Computed values

- Hf3Si (Pm-3m): GGA-PBEsol E_form -0.34 eV atom⁻¹
- Au3In (Pmmn): MACE-MPA-0 (machine-learned potential) E_form -0.13 eV atom⁻¹
- Li2ReI6 (P-31m): rVV10 (remark: not the ground state) E_form -0.86 eV atom⁻¹
- V2Sn2S5Se3 (Cm), sheet, 1 layer: r2SCAN+D3(BJ) E_form -0.61 eV atom⁻¹
- HfTi2Se6 (P-31c): HSE06+D3(BJ) (remark: doubtful: it includes the strain energy of another functional's geometry) E_form -1.34 eV atom⁻¹
- Sc4GeTe4 (C2/m): r²SCAN E_form -1.35 eV atom⁻¹
- In2GaP2Sb (Imm2): HSE06 E_form -0.31 eV atom⁻¹
- bixbyite indium oxide (Ia-3): r2SCAN+D3(BJ)-ATM E_form -1.89 eV atom⁻¹ [lab value: formation enthalpy = -221.3 kcal/mol (298 K)]
- MgBe2Zn2S5 (R3m): SevenNet-l3i5 (machine-learned potential) E_form -0.97 eV atom⁻¹
- Ca5Au4In (P4/mmm): TM (remark: doubtful: it includes the strain energy of another functional's geometry) E_form -0.58 eV atom⁻¹
- Y6ZnSe5 (C2/m): PET-MAD-S 1.6 (machine-learned potential) E_form -1.80 eV atom⁻¹
- Co2Zr3Si4 (C2/m): r2SCAN+rVV10 E_form -0.82 eV atom⁻¹